| Crystal | Space group | System | Theory | Remark | Result | expt. |
|---|---|---|---|---|---|---|
| MnAg₈ | I4/mmm | - | BEEF-vdW | - | DOS near EF (about ±0.4 eV) 0.411 states/eV per atom; spin polarisation near the Fermi level -35.97 %; largest atomic spin magnetic moment 4.042 μB | - |
| 6H hexagonal perovskite Ba₃SrTa₂O₉ | - | chlorine on the oxygen site (Cl_{O}) (5-fold site), 1 of 18 replaced | PBEsol | - | net μ_spin per cell 1 μB; largest atomic spin magnetic moment 0.164 μB | - |
| (110)-oriented ordered InAs₀.₅Sb₀.₅ surface | Pmc2₁ | 11.6 Å thin film | r²SCAN | - | average distance from each atom to its closest neighbor 2.670 angstrom; z_max − z_min of the slab's atomic positions 9.840 angstrom; minimum distance between any two atoms 2.556 angstrom | - |
| Rb₂LiRhH₆ | P3̄m1 | neutral rhodium vacancy defect (Vac_{Rh}), 60-atom host supercell, chemical potentials taken from the elemental phases | PBEsol | - | defect formation energy 9.19 eV | - |
| SrCu₂O₂ | I4₁/amd | tellurium on the copper site (Te_{Cu}), 1 of 12 replaced | GAM | doubtful: it includes the strain energy of another functional's geometry | ΔE_sub 0.68 eV | - |
| Al8C3N4 | R-3m | Si substituting for C (6-fold site), 1 in 9 | HISS | - | DOS near EF (about ±0.4 eV) 0.069 states/eV per atom | - |
| CaAg4Al6 | P-6m2 | - | SCAN | - | DOS near EF (about ±0.4 eV) 0.283 states/eV per atom | - |
| BaPbSn₂O₆ | Pmm2 | strontium on the barium site (Sr_{Ba}), 1 of 4 replaced | CAM-B3LYP | - | calculated largest energy gap near the Fermi level 5.714 eV; calculated HOMO-LUMO energy gap ΔEHL 5.714 eV | - |
| Au | C2/m | - | HSE03 | doubtful | DOS near EF (about ±0.4 eV) 0.210 states/eV per atom | - |
| Cd2HgS3 | Cmc21 | - | PBEsol | - | atomic volume 25.0 A^3/atom | - |
| Ca4AuSnN2 | Amm2 | (010) surface, 3.5 Å film | PBEsol | doubtful: the cells may differ in a second way, such as a distortion that only some of them made, so their differences needn't come from the stated change | surface energy γ 0.88 J m-2 | - |
| Ba₃Sr₂CaO₆ | P6̄2m | - | SevenNet-0 (machine-learned potential) | - | transverse sound velocity vt of the polycrystalline aggregate 2.408 km/s; Debye temperature (elastic) 300.4 K | - |
| BaZnBiSb | I4/mmm | - | r²SCAN | - | atomic volume 31.4 A^3/atom | - |
| InGa2BAs4 | R3m | (11-20) surface, 7.8 Å film | HSE03 | doubtful: it includes the strain energy of another functional's geometry | surface energy γ 0.36 J m-2 | - |
| wurtzite ZnTe | P63mc | Bi substituting for Zn, 1 in 18 | r2SCAN+rVV10 | - | net μ_spin per cell 1 μB; largest atomic spin magnetic moment 0.303 μB | - |
| (101)-oriented ZrV₂Ga₄ surface | I4/mmm | 12.0 Å thin film | OFR2 | doubtful: it includes the strain energy of another functional's geometry | surface energy γ 1.64 J m-2 | - |
| chalcopyrite AgAlS₂ | I4̄2d | mercury on the silver site (Hg_{Ag}), 1 of 8 replaced | LDA | doubtful: it includes the strain energy of another functional's geometry | ΔE_sub 1.30 eV | - |
| Pb3SSeTe | C2/m | (110) surface, 12.4 Å film | PET-MAD-S 1.6 (machine-learned potential) | - | surface energy γ 0.24 J m-2 | - |
| Y₃ScIn₄N₈ | Cm | neutral oxygen interstitial (Oᵢ), 32-atom host supercell, chemical potentials taken from the elemental phases | r2SCAN+rVV10 | - | defect formation energy -0.07 eV | - |
| (110)-oriented Ti₂NbZn₃ surface | P4/mmm | 4.0 Å thin film | HSE06 | - | calculated E_gap 0.00 eV | - |
| (100)-oriented Cd₂Zn₃SSe₄ surface | C2 | 4.6 Å thin film | PBEsol | - | CBM depth below vacuum 4.80 eV | - |
| Y₂FeC₂ | C2/m | neutral yttrium vacancy defect (Vac_{Y}) (5-fold site), simulation box of 30 atoms | r²SCAN | - | mean radial shift ⟨Δr⟩ of the defect's first neighbours (negative if inward) 0.157 angstrom; maximum host-atom displacement 0.286 angstrom | - |
| chalcopyrite CuAlSe2 | I-42d | Ir substituting for Al, 1 in 10 | MACE-MPA-0 (machine-learned potential) | - | ΔE_sub 3.31 eV | - |
| SrAl4O7 | C2/c | V substituting for Sr, 1 in 4 | HSE06 | - | calculated largest energy gap near the Fermi level 3.700 eV; calculated HOMO-LUMO energy gap ΔEHL 3.700 eV; net μ_spin per cell 3 μB; largest atomic spin magnetic moment 2.538 μB | SrAl4O7 (C2/c): optical gap 5.11 eV (powder, doped with 15% Dy3+, combustion synthesis, UV absorption) |